Pb6Se5Te (P-3m1, #164) by rMS-RPBEl (remark: doubtful: it includes the strain energy of another functional's geometry) => formation energy per atom -0.45 eV atom⁻¹
Rb2Sb2SSe3 (P1, #1) by MS2 (remark: doubtful: it includes the strain energy of another functional's geometry) => formation energy per atom -0.75 eV atom⁻¹